Computed values

Compound; System; Theory; Remark; Bader charge of the reacting Cu atom at the transition state [e]; Bader charge of the reacting Ru atom at the transition state [e]; Bader charge of the reacting C atom at the transition state [e]
bare Cu(111); "reaction Ru(dmbd)(CO)3 → Ru(dmbd)(CO)2* + CO* (Ru(dmbd)(CO)3 = tricarbonyl(2,3-dimethylbutadiene)ruthenium) at a full inhibitor layer of pyridine (bound by pyridine → C5H4N* + ½ H2; 4.7 per nm²), less one molecule per cell,, 1.48 nm² cell"; r2SCAN+rVV10; an unconfirmed saddle; -0.01; 0.81; 0.89